DFT results

When SnTiS<sub>2</sub> in R-3m, #166 is calculated with r2SCAN, the perceptual lightness L* is 78, the color coordinate a* is -3, the colour coordinate b* is 9 and the chroma in the CIE L*a*b* colour space is 9.

We ran r2SCAN on AlZn<sub>4</sub>Mg in Immm, #71 and found that its perceptual lightness L* is 93, its color coordinate a* is -1, its colour coordinate b* is -2 and its chroma in the CIE L*a*b* colour space is 2.

When In<sub>3</sub>Ti<sub>2</sub>Mg in P4/mmm, #123 is calculated with r2SCAN, the perceptual lightness L* is 79, the color coordinate a* is 0.00, the colour coordinate b* is -2 and the chroma in the CIE L*a*b* colour space is 2.

We ran r2SCAN on Pb<sub>3</sub>Zr<sub>5</sub>Ge in P6<sub>3</sub>/mcm, #193 and found that its perceptual lightness L* is 75, its color coordinate a* is 2, its colour coordinate b* is 3 and its chroma in the CIE L*a*b* colour space is 4.

When SnAu<sub>3</sub>Ca<sub>4</sub> in Pmm2, #25 is calculated with r2SCAN, the perceptual lightness L* is 75, the color coordinate a* is 4, the colour coordinate b* is 3 and the chroma in the CIE L*a*b* colour space is 5.

When Au₅Al₂Bi in Immm, orthorhombic is calculated with r2SCAN, the perceptual lightness L* is 87, the color coordinate a* is 0.00, the colour coordinate b* is 3 and the chroma in the CIE L*a*b* colour space is 3.

When Pd3ZnIn2 in P4/mmm is calculated with r2SCAN, the perceptual lightness L* is 75, the color coordinate a* is 21, the colour coordinate b* is 11 and the chroma in the CIE L*a*b* colour space is 24.

When Al<sub>2</sub>Y<sub>2</sub>Ge<sub>3</sub> in C2/m, #12 is calculated with r2SCAN, the perceptual lightness L* is 75, the color coordinate a* is 0.00, the colour coordinate b* is 1 and the chroma in the CIE L*a*b* colour space is 1.

When ZnAgSb in C2/m, #12 is calculated with r2SCAN, the perceptual lightness L* is 76, the color coordinate a* is 2, the colour coordinate b* is -5 and the chroma in the CIE L*a*b* colour space is 5.

When AgFe<sub>4</sub>Ta in F-43m, #216 is calculated with r2SCAN, the perceptual lightness L* is 81, the color coordinate a* is -4, the colour coordinate b* is 8 and the chroma in the CIE L*a*b* colour space is 9.

We ran r2SCAN on Sc<sub>3</sub>BC<sub>3</sub> in Cmcm, #63 and found that its perceptual lightness L* is 64, its color coordinate a* is 3, its colour coordinate b* is 2 and its chroma in the CIE L*a*b* colour space is 4.

We ran r2SCAN on Pt<sub>5</sub>RhY<sub>2</sub> in Pbam, #55 and found that its perceptual lightness L* is 78, its color coordinate a* is -5, its colour coordinate b* is -9 and its chroma in the CIE L*a*b* colour space is 11.